DFT results

With r²SCAN, we obtain for the barium scandium technetium oxide Ba₄Sc₃TcO₁₂ in P4/mmm a volume per atom of 14.0 Å³/atom.
With r²SCAN, we obtain for the cobalt silicide Co₃Si in Fm3̄m (spin-restricted) a volume per atom of 10.2 Å³/atom.
Calculations on Be2SeS in P63mc with HSEsol yield a volume per atom of 15.4 Å³/atom.
Calculations on the hafnium zirconium lead boride Hf₂ZrPbB₅ in Cmcm with r²SCAN yield a volume per atom of 12.9 Å³/atom.